SevenNet-l3i5 (machine-learned potential) run on Al2B4N5As (R3), zinc substituting for aluminum (Zn_Al) (site 2 of 2), substituted fraction x = 1/8 finished: ΔE_sub = 1.69 eV
WC run on FePd5, (010)-oriented film, with a thickness of about 11 Å finished: vacuum work function = 4.92 eV